Simulation summary

HSE06 run on 3C-SiC (space group F-43m), Fe on Si's site, 3C polytype, charge 0, spin 2, about C3v symmetry, nucleus: C with 4 Si at 1.88 to 1.89 Å, 4.75 Å from the atom with the most spin, mean of 3 alike (remark: may be spin-contaminated) finished: carbon-13 contact hyperfine coupling = 1.14 MHz, axial component b of the carbon-13 hyperfine tensor (A∥ = a + 2b) = 0.18 MHz, Voronoi spin population of the atom = 0.001 electrons
r2SCAN on HSE06 geometries run on C (space group Fd-3m), W on C's site, charge -1, spin 1/2, about D2d symmetry, nucleus: C with 4 C at 1.52 to 1.54 Å, 5.06 Å from the atom with the most spin, mean of 4 alike (remark: in a test radical the isotropic part was over 25% off the all-electron value) finished: carbon-13 contact hyperfine coupling = 3.98 MHz, axial component b of the carbon-13 hyperfine tensor (A∥ = a + 2b) = 0.16 MHz